Simulation summary

| Crystal | Case | Method | Ground-state Bader charge of Mo [e] | Bader charge on Mo in the core-hole state, including the charge of the hole [e] |
|---|---|---|---|---|
| Mo(110)-(2×1)-O (θ = 1/2, 3-fold hollow sites) | surface Mo atom (bonded to O and 10 Mo, and to O of the adsorbate; 1.0 Å below the adsorbate-free surface's top heavy atom) beside intact adsorbed benzaldehyde, coverage 0.89 per nm² | r²SCAN on r²SCAN+rVV10 geometries | 0.68 | 0.23 |